Within PBEsol on HSE06 geometries, substitutional Te paired with a Si vacancy in silicon (+1 charge state, S = 1/2, symmetry close to Cs) is found to have a net spin on all the Si atoms of 0.99 electrons and a net spin on all the Te atoms of 0.01 electrons.